formula	symmetry	functional	remark	result
triclinic BaGa2SiSe6	P1	r²SCAN and r²SCAN+rVV10	signs depend on the cell's orientation	33 component of the linear electro-optic tensor r -3.32 pm/V; 11 component of the linear electro-optic tensor r -3.18 pm/V; 22 component of the linear electro-optic tensor r -2.39 pm/V; 12 component of the linear electro-optic tensor r -2.28 pm/V; 43 component of the linear electro-optic tensor r 2.06 pm/V; 61 component of the linear electro-optic tensor r -1.98 pm/V
monoclinic CuGaSeS	Cc	DFT (r2SCAN)	signs depend on the cell's orientation	11 component of the linear electro-optic tensor r 0.52 pm/V; 62 component of the linear electro-optic tensor r 0.41 pm/V; 21 component of the linear electro-optic tensor r 0.31 pm/V; 33 component of the linear electro-optic tensor r 0.11 pm/V
trigonal IrSF	P3m1	r²SCAN and r²SCAN+rVV10	signs depend on the cell's orientation	33 component of the linear electro-optic tensor r 5.41 pm/V; 22 component of the linear electro-optic tensor r -3.84 pm/V; 51 component of the linear electro-optic tensor r -3.28 pm/V; 13 component of the linear electro-optic tensor r -1.90 pm/V
Na10Be4Si4O17	P-43m	DFT (r2SCAN)	signs depend on the cell's orientation	41 component of the linear electro-optic tensor r 0.39 pm/V
triclinic BaCa3Si10O6N12	P1	DFT (r2SCAN)	signs depend on the cell's orientation	62 component of the linear electro-optic tensor r -0.18 pm/V; 22 component of the linear electro-optic tensor r -0.17 pm/V; 12 component of the linear electro-optic tensor r -0.12 pm/V; 21 component of the linear electro-optic tensor r 0.11 pm/V; 32 component of the linear electro-optic tensor r 0.09 pm/V; 43 component of the linear electro-optic tensor r -0.07 pm/V
monoclinic SrTiGe2O7	C2	DFT (r2SCAN)	signs depend on the cell's orientation	32 component of the linear electro-optic tensor r -5.32 pm/V; 43 component of the linear electro-optic tensor r -4.39 pm/V; 22 component of the linear electro-optic tensor r -2.70 pm/V; 41 component of the linear electro-optic tensor r 2.59 pm/V; 12 component of the linear electro-optic tensor r -2.03 pm/V; 52 component of the linear electro-optic tensor r 1.88 pm/V
MgHgTe2	Pmn21	r²SCAN and r²SCAN+rVV10	signs depend on the cell's orientation	13 component of the linear electro-optic tensor r 11.7 pm/V; 51 component of the linear electro-optic tensor r 10.8 pm/V; 23 component of the linear electro-optic tensor r -8.20 pm/V; 42 component of the linear electro-optic tensor r -7.65 pm/V; 33 component of the linear electro-optic tensor r 1.01 pm/V
hexagonal WSeS	P-6m2	r²SCAN and r²SCAN+rVV10	signs depend on the cell's orientation	22 component of the linear electro-optic tensor r 0.24 pm/V
monoclinic GaAl2Sb3	Cc	r²SCAN and r²SCAN+rVV10	signs depend on the cell's orientation	23 component of the linear electro-optic tensor r 1.50 pm/V; 13 component of the linear electro-optic tensor r 1.49 pm/V; 53 component of the linear electro-optic tensor r -0.01 pm/V; 31 component of the linear electro-optic tensor r 0.01 pm/V
Mg2TeSe	R3m	r²SCAN and r²SCAN+rVV10	signs depend on the cell's orientation	13 component of the linear electro-optic tensor r 0.57 pm/V; 22 component of the linear electro-optic tensor r 0.46 pm/V; 51 component of the linear electro-optic tensor r 0.39 pm/V; 33 component of the linear electro-optic tensor r -0.35 pm/V
triclinic Sr2As6O11	P1	DFT (r2SCAN)	signs depend on the cell's orientation	43 component of the linear electro-optic tensor r -1.03 pm/V; 11 component of the linear electro-optic tensor r 1.03 pm/V; 13 component of the linear electro-optic tensor r -0.92 pm/V; 12 component of the linear electro-optic tensor r -0.78 pm/V; 62 component of the linear electro-optic tensor r 0.73 pm/V; 41 component of the linear electro-optic tensor r 0.68 pm/V
ZrTe5	Cm	r²SCAN and r²SCAN+rVV10	signs depend on the cell's orientation	42 component of the linear electro-optic tensor r 17.2 pm/V; 11 component of the linear electro-optic tensor r -7.63 pm/V; 51 component of the linear electro-optic tensor r -6.69 pm/V; 62 component of the linear electro-optic tensor r -5.68 pm/V; 21 component of the linear electro-optic tensor r -4.94 pm/V; 53 component of the linear electro-optic tensor r -2.23 pm/V
monoclinic Ag3GeF7	Cm	DFT (r2SCAN)	signs depend on the cell's orientation	11 component of the linear electro-optic tensor r 0.67 pm/V; 62 component of the linear electro-optic tensor r -0.26 pm/V; 42 component of the linear electro-optic tensor r 0.15 pm/V; 21 component of the linear electro-optic tensor r 0.11 pm/V
triclinic BiGeF5	P1	DFT (r2SCAN)	signs depend on the cell's orientation	62 component of the linear electro-optic tensor r -6.97 pm/V; 33 component of the linear electro-optic tensor r 4.97 pm/V; 21 component of the linear electro-optic tensor r -4.64 pm/V; 53 component of the linear electro-optic tensor r -4.26 pm/V; 11 component of the linear electro-optic tensor r -3.94 pm/V; 31 component of the linear electro-optic tensor r -2.60 pm/V
orthorhombic CsErSiS4	P2_12_12_1	r²SCAN and r²SCAN+rVV10	signs depend on the cell's orientation	52 component of the linear electro-optic tensor r 0.70 pm/V; 63 component of the linear electro-optic tensor r 0.30 pm/V; 41 component of the linear electro-optic tensor r 0.23 pm/V
CaMo2O7	P21	DFT (r2SCAN)	signs depend on the cell's orientation	32 component of the linear electro-optic tensor r -0.37 pm/V; 52 component of the linear electro-optic tensor r -0.04 pm/V